formula  space group  theory  result
triclinic CuRe<sub>2</sub>N<sub>4</sub>H<sub>12</sub>O<sub>8</sub>  P-1  r2SCAN+U+rVV10  magnetic moment per atom 0.0 Bohr magnetons per atom
orthorhombic Fe<sub>3</sub>V<sub>13</sub>  Amm2  r2SCAN  formation enthalpy 0.0 eV/atom
BaMgAg3  P63/mmc  r2SCAN  reflectivity (450 nm) 70 %; reflectivity (550 nm) 68 %; reflectivity (633 nm) 69 %; reflectivity (650 nm) 69 %
monoclinic UNa<sub>2</sub>Rb<sub>3</sub>S<sub>6</sub>  C2/m  r2SCAN+rVV10  mean Bader effective charge Q<sub>B</sub> of Rb 0.80 e; mean Bader effective charge Q<sub>B</sub> of Na 0.86 e; mean Bader effective charge Q<sub>B</sub> of U 2.22 e; mean Bader effective charge Q<sub>B</sub> of S -1.06 e
orthorhombic Rb<sub>2</sub>P<sub>3</sub>  Fmmm  r2SCAN+rVV10  electron band mass 0.62 m_0
NaLiGa2Cl8  I-4m2  r2SCAN+rVV10  atomic volume 25 Å³ per atom
monoclinic AgKCsBr<sub>3</sub>  P2<sub>1</sub>/m  r2SCAN  r2SCAN gap without SOC 3.09 eV
hexagonal Y<sub>3</sub>LiSiS<sub>7</sub>  P6<sub>3</sub>  r2SCAN  E_above_hull 0.0 meV atom⁻¹; cohesive energy per atom 5.19 eV/atom; ρ 3.64 g/cc
tetragonal In<sub>8</sub>AuCa<sub>2</sub>  P4/mmm  r2SCAN  width of the photon-energy range with hyperbolic dispersion 0.00 eV; mean imaginary part of the interband dielectric function from 800 to 2500 nm 63
tetragonal Al<sub>3</sub>Co<sub>4</sub>Si  P4/mmm  r2SCAN  ε″ (interband, 3 eV) 11; ε″ (interband, 5 eV) 9.2
hexagonal Sc<sub>10</sub>Ge<sub>3</sub>As<sub>3</sub>  P-62m  r2SCAN  number of interstitial electrons per formula unit 0.35
Ti3WAl  C2/m  r2SCAN  elastic stiffness C11 253 GPa; elastic stiffness C12 78.9 GPa; elastic stiffness C13 80.2 GPa; elastic stiffness C22 232 GPa; elastic stiffness C23 121 GPa; elastic stiffness C33 208 GPa